First-principles data

third transition state in the aqueous cleavage of the Si-O bond of Si(OSiH3)(OH)F-OSiH3 (a cluster model of SiO2) by acid hydrolysis with H3O⁺, 3 further explicit waters, etchant at 1 mol/L, associative path; at this point: Si-O breaks
functional: B3LYP-D4/C-PCM
silicon–oxygen separation along the bond to the leaving group: 2.246 angstrom
imaginary frequency (absolute value): 140 cm⁻¹

second transition state in the aqueous cleavage of the Si-O bond of Si(OSiH3)2(OH)-OSiH3 (a cluster model of SiO2) by OH⁻ with N(CH3)4⁺, 3 further explicit waters, etchant at 1 mol/L, its parts already together, associative path; at this point: Si-O breaks
functional: B3LYP-D4/C-PCM
silicon–oxygen separation along the bond to the leaving group: 2.329 angstrom
imaginary frequency (absolute value): 162 cm⁻¹

the first transition state in the aqueous cleavage of the Si-O bond of Si(OH)3-OGa(OH)2(H2O) (a cluster model of a silicate of Ga) by HF with H3O⁺, 3 further explicit waters, etchant at 1 mol/L, its parts already together, associative path; at this point: Si-F forms and H transfer
functional: B3LYP-D4/C-PCM
silicon–oxygen separation along the bond to the leaving group: 1.623 angstrom
imaginary frequency (absolute value): 199 cm⁻¹
r(Si–F, forming): 2.148 angstrom
attack angle relative to the bond to the leaving group: 85 °

third transition state in the aqueous cleavage of the Si-O bond of Si(OH)2-O in the ring Si(OH)2O(SiH2O)4 (a cluster model of SiO2) by water, 3 further explicit waters, in pure water, associative path; at this point: H transfer
functional: B3LYP-D4/C-PCM
silicon–oxygen separation along the bond to the leaving group: 1.888 angstrom
imaginary frequency (absolute value): 537 cm⁻¹

the third transition state in the aqueous cleavage of the Si-O bond of Si(OSi(OH)3)F2-OSi(OH)3 (a cluster model of SiO2) by HF with H3O⁺, 3 further explicit waters, etchant at 1 mol/L, its parts already together, associative path; at this point: Si-O breaks
functional: B3LYP-D4/C-PCM
silicon–oxygen separation along the bond to the leaving group: 2.124 angstrom
imaginary frequency (absolute value): 92 cm⁻¹

the second intermediate in the aqueous cleavage of the Si-O bond of Si(C2H5)(OH)2-OSiH3 (a cluster model of a low-k film or a silane's monolayer) by HF, 3 further explicit waters, etchant at 1 mol/L, associative path; at this point: adduct
functional: B3LYP-D4/C-PCM
silicon–oxygen separation along the bond to the leaving group: 2.011 angstrom
Si–F distance to the incoming group: 1.704 angstrom
angle between the newly bound group and the leaving group at the reaction center: 173 °

second intermediate in the aqueous cleavage of the Si-O bond of Si(CH3)(OH)2-OSiH3 (a cluster model of a low-k organosilicate) by HF, 3 further explicit waters, etchant at 1 mol/L, associative path; at this point: adduct
functional: B3LYP-D4/C-PCM
silicon–oxygen separation along the bond to the leaving group: 2.002 angstrom
Si–F distance to the incoming group: 1.704 angstrom
angle between the newly bound group and the leaving group at the reaction center: 174 °

the third transition state in the aqueous cleavage of the Si-O bond of Si(OH)F2-OSi(OH)3 (a cluster model of SiO2) by HF2⁻, 3 further explicit waters, etchant at 1 mol/L, associative path; at this point: H transfer
functional: B3LYP-D4/C-PCM
silicon–oxygen separation along the bond to the leaving group: 1.887 angstrom
imaginary frequency (absolute value): 555 cm⁻¹

second transition state in the aqueous cleavage of the Si-O bond of SiF2-O in the ring SiF2O(SiH2O)3 (a cluster model of SiO2) by water, 3 further explicit waters, in pure water, associative path; at this point: H transfer
functional: B3LYP-D4/C-PCM
silicon–oxygen separation along the bond to the leaving group: 1.660 angstrom
imaginary frequency (absolute value): 392 cm⁻¹

the second transition state in the aqueous cleavage of the Si-O bond of Si(CH3)(OH)2-OSiH3 (a cluster model of a low-k organosilicate) by two HF, 3 further explicit waters, etchant at 1 mol/L, its parts already together, associative path; at this point: 3 H transfers
functional: B3LYP-D4/C-PCM
silicon–oxygen separation along the bond to the leaving group: 1.874 angstrom
imaginary frequency (absolute value): 536 cm⁻¹

gaseous Si(OMe), name: methoxosilicon
functional: ωB97X-D3(BJ)
Si–O distance: 1.638 angstrom

first intermediate in the aqueous cleavage of the Si-O bond of Si(OH)3-OB(OH)3⁻ (a cluster model of borosilicate glass) by H3PO4, 3 further explicit waters, etchant at 1 mol/L, associative path; at this point: adduct
functional: B3LYP-D4/C-PCM
silicon–oxygen separation along the bond to the leaving group: 1.672 angstrom

the second transition state in the aqueous cleavage of the Si-O bond of Si(OH)3-OAs(OH)2 (a cluster model of arsenic-doped oxide) by H3PO4, 3 further explicit waters, etchant at 1 mol/L, associative path; at this point: H transfer
functional: B3LYP-D4/C-PCM
silicon–oxygen separation along the bond to the leaving group: 1.713 angstrom
imaginary frequency (absolute value): 772 cm⁻¹

the first transition state in the aqueous cleavage of the Si-O bond of Si(OH)3-OAl(OH)3⁻ (a cluster model of a silicate of Al) by H3PO4, 3 further explicit waters, etchant at 1 mol/L, associative path; at this point: Si-O forms
functional: B3LYP-D4/C-PCM
silicon–oxygen separation along the bond to the leaving group: 1.607 angstrom
imaginary frequency (absolute value): 125 cm⁻¹
r(Si–O, forming): 2.225 angstrom
attack angle relative to the bond to the leaving group: 87 °

second intermediate along the reaction coordinate for Si–O cleavage by NH2O⁻ in water (SiO2 modeled as a Si(OSiH3)2F-OSiH3 cluster), 3 further explicit waters, etchant at 1 mol/L, associative path; at this point: adduct
functional: B3LYP-D4/C-PCM
silicon–oxygen separation along the bond to the leaving group: 1.760 angstrom

Si(OSiH3)3-OSiH3 cluster model of SiO2 at the second transition state of silicon–oxygen bond scission by OH⁻ in aqueous medium, 3 further explicit waters, etchant at 1 mol/L, associative path; at this point: Si-O breaks
functional: B3LYP-D4/C-PCM
silicon–oxygen separation along the bond to the leaving group: 2.417 angstrom
imaginary frequency (absolute value): 148 cm⁻¹